First-principles data

Task: estimate the rev-vdW-DF2 result for an antiparallel-stacked GaTe bilayer (GaSe structure) in AbbA/BaaB stacking (bottom-up stacking notation, uppercase anions) (remark: not checked against measurements; sensitive to the choice of valence shells).
Answer: interlayer spacing between the facing atomic planes 3.465 Å

Q: What does DFT-LDA give for an α-In2Se3-type In2S3 bilayer with AbBcA BaCcB stacking and the fourfold-coordinated cations of both layers away from the interface (in-plane lattice strained -2% along both axes, site letters run upward, cations lowercase and anions uppercase) (remark: not checked against measurements; a layer's own planes slip at some shifts, so it may keep its form only by symmetry)?
A: The interlayer spacing between the facing atomic planes is 2.813 Å, the electrostatic potential step (vacuum above minus below) is 19.0 mV, the interlayer shear mode of rigid layers is 15.2 cm-1, the interlayer breathing mode of rigid layers is 26.0 cm-1 and the mean electrostatic potential at the upper layer's atoms minus the lower's is 18.8 mV.